DFT results

Formula & Case & Functional & Si–O(leaving group) distance [angstrom] & Absolute value of the imaginary frequency [cm-1] & Bond-forming Si–F distance [angstrom] & Attack angle relative to the bond to the leaving group [degrees] \\
\hline
first activated complex in the rupture of the Si-O bond of the SiO₂ model cluster SiF₃-OSi(OSiH₃)₃ by the combined action of HF and H₃O⁺ in aqueous medium & 3 further explicit waters, etchant at 1 mol/L, its parts already together, associative path; at this point: Si-F forms and H transfer & B3LYP-D4/C-PCM & 1.596 & 105 & 2.365 & 80 \\